First-principles data

Compound & Case & Method & Remark & ¹⁷O QCC (C_Q) [MHz] \\
\hline
underdense amorphous InGaZnO$_{4}$ of density 5.53 g/cm³ & O atom (bonded to 2 In and 1 Ga; 2.76 Å from the defect) at an O vacancy holding one H (charge +1; as H on metal; the missing O was bonded to 3 In and 1 Ga; nearest metals Ga at 1.9 Å, In at 2.5 Å, In at 2.5 Å, In at 2.6 Å and Ga at 3.3 Å) & LAK on r2SCAN geometries & such values missed their lab check; a learned potential made the glass & 6.22 \\